Simulation summary

monoclinic hafnium(IV) oxide (space group P21/c), fluorine–yttrium defect pair (F_O–Y_Hf), charge +1, spin 1/2, on the O site with 3 Hf at a mean 2.08 Å, about C1 symmetry, nucleus: Hf with 7 O at 2.06 to 2.18 Å, 2.13 Å from the atom with the most spin by hybrid DFT (HSE06) (remark: the isotropic part lacks core polarization) -> A_iso(¹⁷⁷Hf) -20.8 MHz, ¹⁷⁷Hf dipolar HFC A_dip (A∥ = A_iso + 2A_dip) 0.84 MHz